First-principles data

1. CGeSiSn (No. 9), under 10 GPa: PBEsol (remark: without LO-TO splitting) top optical phonon 834 cm⁻¹
2. AlAs<sub>3</sub>Ga<sub>3</sub>N (No. 25): GFN1-xTB (tight binding) (remark: without LO-TO splitting) top optical phonon 380 cm⁻¹